We ran PET-MAD-S 1.6 (machine-learned potential) on Ga$_{3}$Al$_{3}$N$_{5}$As [P3m1, trigonal] and found that its K$_{0}$ is 158 GPa.
We ran PBEsol on Hg$_{3}$TeS$_{2}$ [C2, monoclinic] and found that its K$_{0}$ is 20 GPa.
When Ir$_{4}$P$_{4}$Te$_{3}$S [R3, rhombohedral] ((0001) in-plane biaxial strain of -3%) is calculated with PBEsol (remark: without LO-TO splitting), the ω$_{max}$(Γ) is 433 cm-1.
When BaZrO3 [I4/mcm] (+3% biaxial strain in the (001) plane) is calculated with PET-OMat-S+D3(BJ) (machine-learned potential), the E$_{strained}$ − E$_{unstrained}$ is 25.02 meV per atom and the mean in-plane stress (negative in compression) is 8.518 GPa.
We ran r2SCAN on V8Pd [I4/mmm] (at 4.5 GPa) and found that its near-Fermi-level density of states (DOS, window half-width ≈ 0.2 eV) is 0.980 states/eV per atom.
We ran r2SCAN on Hf$_{3}$Si$_{2}$ [P4/mbm, tetragonal] ((110) in-plane biaxial strain of -3%) (remark: without LO-TO splitting) and found that its ω$_{max}$(Γ) is 466 cm-1.
We ran r2SCAN on Ni$_{9}$CdIn$_{2}$ [P-3m1, trigonal] and found that its volumetric mass density is 9.540 g cm⁻³, its ⟨d$_{NN}$⟩ is 2.606 angstrom, its lattice parameter a is 5.227 angstrom, its c is 6.403 angstrom and its average nearest-neighbor distance at the 12-coordinate Ni site is 2.614 angstrom.
We ran r2SCAN on AgCuPS$_{4}$ [I-4, tetragonal] ((001) in-plane biaxial strain of -4.5%) and found that its near-Fermi-level density of states (DOS, window half-width ≈ 0.2 eV) is 0.915 states/eV per atom, its E$_{strained}$ − E$_{unstrained}$ is 9.102 meV per atom and its mean in-plane stress (negative in compression) is -0.994 GPa.
When AuBr3 [P-1] (at 1.5 GPa) is calculated with r2SCAN+D3(BJ), the lowest optical phonon frequency at Γ (imaginary shown as negative) is 40.98 cm-1.
We ran BEEF-vdW on ZrTiTe$_{4}$ [P2/m, monoclinic] and found that its lowest optical phonon frequency at Γ (imaginary shown as negative) is 49.17 cm-1.
We ran HSEsol on Hg2Ge2P3Bi [C2] and found that its theoretical E$_{g}$^dir is 0.195 eV.
When MoFe$_{2}$InN [P4/mmm, tetragonal] is calculated with r2SCAN, the magnetic moment is 0.8 μB per atom.